## HfSe (P63/mmc)
HSE03 results
mean density of states in a window of roughly ±0.2 eV centred on EF: 0.211 states/eV per atom

## MnFe6Ni7 (No. 123)
MEAM (force field) results
Hill-averaged shear modulus GH: 69.63 GPa
Young's modulus (Voigt–Reuss–Hill average): 184.6 GPa
elastic stiffness constant C11: 325.5 GPa
elastic stiffness constant C12: 87.87 GPa
elastic stiffness constant C13: 113.0 GPa
elastic stiffness constant C33: 311.8 GPa

## CrTiNbN3 (No. 156), ε_biax = +0.75% in the (10-10) plane
DFT (PBEsol) results
atomic volume: 9.5 Å³/atom

## Hg4SSe2Te (No. 99)
PET-MAD-S 1.6 (machine-learned potential) results
atomic volume: 24.6 Å³/atom

## LaCuSb (P63/mmc)
PET-MAD-S 1.6 (machine-learned potential) results
remark: without LO-TO splitting
ω_max(Γ): 156 cm^-1

## VNiSi3 (Cmmm)
HSE06 hybrid DFT results
calculated VBM–CBM gap: 0.00 eV

## RhAgP2O8 (No. 12)
r2SCAN meta-GGA results
shortest O–X distance (X in the first shell): 1.502 Å
distance from O to its farthest first-shell neighbor: 1.564 Å

## MnFe3PtNi3 (No. 44), ε_biax = -0.5% in the (001) plane
r2SCAN meta-GGA results
mean density of states in a window of roughly ±0.2 eV centred on EF: 0.610 states/eV per atom
spin polarization ratio near the Fermi energy: -56.19 %
largest local magnetic moment (spin contribution): 3.677 μB
E_strain: 0.443 meV per atom
mean in-plane stress (negative in compression): -1.079 GPa